Simulation summary

r2SCAN on HSE06 geometries gives a H–Cl defect pair (Hᵢ–Cl_C) in 4H-SiC (4H, quasi-cubic C site, q = +1, S = 1/2, approx. C1 symmetry) a summed spin population Σρ(C) of 0.25 electrons, a summed spin population Σρ(Cl) of 0.02 electrons, a summed spin population Σρ(H) of 0.00 electrons and a summed spin population Σρ(Si) of 0.73 electrons.